DFT results

Within PBEsol0, SnSi2 (I41/amd) (+0.8% biaxial strain in the (110) plane) is found to have a computed band gap of 1.17 eV.
Within DFT (LDA), CsCl-type InRh (Pm-3m, cubic) ((110) in-plane biaxial strain of +1.6%) (remark: without LO-TO splitting) is found to have a highest zone-center phonon frequency of 193 cm⁻¹.